* glassy InGaZnO4, reaction Ga-O + NH3 → Ga-NH2 + H-O of one molecule with one Ga-O bond, Ga–O bond length 1.84 Å (typical), attacked Ga with 4 O neighbours, leaving O with 2 Ga and 1 Zn neighbours at 115° and 122° to the bond, molecule absent: r²SCAN+rVV10 (remark: a learned potential made the glass) Bader charge of the attacked Ga 1.90 e, Bader charge of the leaving O -1.29 e